DFT results

Formula & Symmetry & Case & Functional & Remark & Result & experiment \\
\hline
rhombohedral GeTe & R3m & polar rhombohedral structure, in shear on (0001) along [-12-10], other stresses relaxed & DFT-r2SCAN & on a coarse k-mesh that may miss the band edges & E_g at σ_max(r2SCAN) 0.76 eV & - \\
cubic Al₂Sc & Fd3̄m & freestanding NW (wire axis ∥ [110], D = 0.62 nm), 9 atoms per repeat, as Al6Sc3 & DFT-r2SCAN & magnetic here, unlike the bulk, perhaps spuriously; functionals differ widely on its moments & theoretical bandgap 0.12 eV & undoped Al2Sc (C15 (Cu2Mg type), Fd-3m): band gap = 0 eV (a metal, no gap) \\
trigonal SnS₂ & P3̄m1 & 1T polytype, in shear on (0001) along [1-100], other stresses relaxed & r2SCAN+rVV10 & the indices depend on the axes' setting, which may be turned 180° about c from the usual one; on a k-mesh that may miss the band edges & theoretical bandgap under a shear strain of 8% 1.73 eV; theoretical bandgap under a shear strain of 8.6% 1.72 eV; theoretical bandgap under a shear strain of 9.2% 1.71 eV; theoretical bandgap under a shear strain of 10.5% 1.68 eV; theoretical bandgap under a shear strain of 14% 1.61 eV & - \\
InP & F4̄3m & ordered substitutional alloy with Si occupying 1/8 of the P sites, neutral In8P7Si cell of symmetry F-43m, in tension along [111], other stresses relaxed & DFT-r2SCAN & on a coarse k-mesh that may miss the band edges & bandgap between the highest occupied and lowest unoccupied states at the maximum of the r2SCAN stress–strain curve (zero if the guest species contributes free carriers) 0.00 eV & - \\
hexagonal SiC & P6₃mc & 6H polytype, in shear on (10-10) along [-12-10], other stresses relaxed & HSE06 on r2SCAN geometries & on a coarse k-mesh that may miss the band edges & E_g at σ_max(r2SCAN) 0.00 eV & - \\
BeO & P63mc & cleavage on the (10-10) plane, wurtzite structure, cut between atomic planes 1.56 Å apart, with Be and O outermost on both sides & DFT-r2SCAN & on a k-mesh that may miss the band edges & theoretical E_g with the two halves rigidly pulled apart by 0.15 Å 8.40 eV; theoretical E_g with the two halves rigidly pulled apart by 0.3 Å 8.15 eV; theoretical E_g with the two halves rigidly pulled apart by 0.4 Å 7.90 eV; theoretical E_g with the two halves rigidly pulled apart by 0.45 Å 7.75 eV; theoretical E_g with the two halves rigidly pulled apart by 0.6 Å 7.22 eV; theoretical E_g with the two halves rigidly pulled apart by 0.8 Å 6.51 eV & - \\
cubic GaSb & F4̄3m & in biaxial tension in (111), equal strains in the plane, free along its normal & DFT-r2SCAN & on a k-mesh that may miss the band edges & theoretical E_g at 0% in-plane biaxial strain 0.38 eV; theoretical E_g at 0.8% in-plane biaxial strain 0.24 eV; theoretical E_g at 2% in-plane biaxial strain 0.18 eV; theoretical E_g at 4% in-plane biaxial strain 0.00 eV; theoretical E_g at 6% in-plane biaxial strain 0.00 eV; theoretical E_g at 8% in-plane biaxial strain 0.00 eV & - \\
cubic LiF & Fm3̄m & in tension along [111], other stresses relaxed & DFT-r2SCAN & on a k-mesh that may miss the band edges; past the first instability in r2SCAN & theoretical bandgap under a tensile strain of 17.5% 8.51 eV; theoretical bandgap under a tensile strain of 20% 8.23 eV; theoretical bandgap under a tensile strain of 22.5% 7.95 eV; theoretical bandgap under a tensile strain of 25% 7.66 eV; theoretical bandgap under a tensile strain of 27.5% 7.38 eV; theoretical bandgap under a tensile strain of 30% 7.10 eV & - \\
orthorhombic Si₂N₂O & Cmc2₁ & sinoite structure, axes c < b < a, in tension along [010], other stresses relaxed & HSE06 on r2SCAN geometries & on a coarse k-mesh that may miss the band edges & E_g at σ_max(r2SCAN) 2.45 eV & - \\
cubic CaO & Fm3̄m & in shear on (001) along [110], other stresses relaxed & HSE06 on r2SCAN geometries & on a coarse k-mesh that may miss the band edges & E_g at σ_max(r2SCAN) 4.66 eV & - \\
cubic CdS & F4̄3m & decohesion between adjacent (110) planes, cut between atomic planes 2.08 Å apart, with Cd and S outermost on both sides & DFT-r2SCAN & on a k-mesh that may miss the band edges & theoretical E_g with the two halves rigidly pulled apart by 1.05 Å 1.37 eV; theoretical E_g with the two halves rigidly pulled apart by 1.4 Å 1.35 eV; theoretical E_g with the two halves rigidly pulled apart by 1.9 Å 1.34 eV; theoretical E_g with the two halves rigidly pulled apart by 2.6 Å 1.37 eV; theoretical E_g with the two halves rigidly pulled apart by 3.6 Å 1.42 eV & - \\
cubic InAs & F4̄3m & under a constant hydrostatic tension of 2 GPa, in tension along [111], other stresses relaxed, stress and strain counted from the hydrostatic state & DFT-r2SCAN & on a coarse k-mesh that may miss the band edges & E_g at σ_max(r2SCAN) 0.00 eV & - \\
cubic CeO₂ & Fm3̄m & decohesion between adjacent (311) planes, fluorite-type structure, cut between atomic planes 0.82 Å apart, with O outermost on both sides & DFT-r2SCAN & on a k-mesh that may miss the band edges & theoretical E_g with the two halves rigidly pulled apart by 1.05 Å 1.17 eV; theoretical E_g with the two halves rigidly pulled apart by 1.4 Å 1.01 eV; theoretical E_g with the two halves rigidly pulled apart by 1.9 Å 0.83 eV; theoretical E_g with the two halves rigidly pulled apart by 2.6 Å 0.74 eV; theoretical E_g with the two halves rigidly pulled apart by 3.6 Å 0.69 eV & - \\
cubic In₂O₃ & Ia3̄ & bixbyite-type structure, in tension along [110], other stresses relaxed & DFT-r2SCAN & on a k-mesh that may miss the band edges & theoretical bandgap under a tensile strain of 12.5% 1.27 eV; theoretical bandgap under a tensile strain of 15% 1.20 eV; theoretical bandgap under a tensile strain of 16.2% 1.18 eV; theoretical bandgap under a tensile strain of 17.5% 1.18 eV & - \\
hexagonal AlN & P6₃mc & (101̄0) cleavage through a layer of substitutional Fe on Al sites, wurtzite structure, 1.62 Fe per nm² or 1 per 4 primitive cells of the plane, neutral cell, cut between atomic planes 1.79 Å apart, with Al and N outermost on both sides & DFT-r2SCAN & on a k-mesh that may miss the band edges & theoretical E_g with the two halves rigidly pulled apart by 0.25 Å 2.07 eV; theoretical E_g with the two halves rigidly pulled apart by 0.45 Å 1.94 eV; theoretical E_g with the two halves rigidly pulled apart by 0.65 Å 1.76 eV; theoretical E_g with the two halves rigidly pulled apart by 0.9 Å 1.55 eV; theoretical E_g with the two halves rigidly pulled apart by 1.4 Å 1.27 eV; theoretical E_g with the two halves rigidly pulled apart by 2.2 Å 1.08 eV & - \\
tetragonal TiO₂ & I4₁/amd & anatase structure, in shear on (001) along [010], other stresses relaxed & DFT-r2SCAN & on a k-mesh that may miss the band edges & theoretical bandgap under a shear strain of 17.5% 3.04 eV & - \\
cubic C & Fd3̄m & decohesion at a (111) layer of interstitial hydrogen atoms, 9.12 H per nm² or 1 per 2 primitive cells of the plane, neutral cell, cut between atomic planes 1.54 Å apart & DFT-r2SCAN & the guests' form in the crystal is probably only metastable; on a k-mesh that may miss the band edges & theoretical E_g with the two halves rigidly pulled apart by 0.25 Å 0.54 eV; theoretical E_g with the two halves rigidly pulled apart by 0.4 Å 0.76 eV; theoretical E_g with the two halves rigidly pulled apart by 0.45 Å 0.84 eV; theoretical E_g with the two halves rigidly pulled apart by 0.65 Å 0.95 eV; theoretical E_g with the two halves rigidly pulled apart by 0.9 Å 0.98 eV; theoretical E_g with the two halves rigidly pulled apart by 1.4 Å 1.15 eV & - \\
Ge & Fd-3m & cleavage on the (100) plane, cut between atomic planes 1.42 Å apart & DFT-r2SCAN & on a k-mesh that may miss the band edges & theoretical E_g with the two halves rigidly pulled apart by 1.4 Å 0.00 eV; theoretical E_g with the two halves rigidly pulled apart by 1.9 Å 0.00 eV; theoretical E_g with the two halves rigidly pulled apart by 2.6 Å 0.00 eV; theoretical E_g with the two halves rigidly pulled apart by 3.6 Å 0.00 eV & - \\
CuI & F-43m & in shear on (111) along [11-2], other stresses relaxed & DFT-r2SCAN & on a k-mesh that may miss the band edges & theoretical bandgap under a shear strain of 17.5% 1.60 eV; theoretical bandgap under a shear strain of 21% 1.61 eV; theoretical bandgap under a shear strain of 24.5% 1.62 eV; theoretical bandgap under a shear strain of 28% 1.64 eV; theoretical bandgap under a shear strain of 31.5% 1.62 eV; theoretical bandgap under a shear strain of 35% 1.49 eV & - \\
trigonal HfS₂ & P3̄m1 & decohesion between adjacent (101̄0) planes, 1T polytype, cut between atomic planes 1.05 Å apart, with S outermost on both sides & r2SCAN+rVV10 & on a k-mesh that may miss the band edges & theoretical E_g with the two halves rigidly pulled apart by 1.05 Å 1.35 eV; theoretical E_g with the two halves rigidly pulled apart by 1.4 Å 1.35 eV; theoretical E_g with the two halves rigidly pulled apart by 1.9 Å 1.33 eV; theoretical E_g with the two halves rigidly pulled apart by 2.6 Å 1.34 eV; theoretical E_g with the two halves rigidly pulled apart by 3.6 Å 1.36 eV & - \\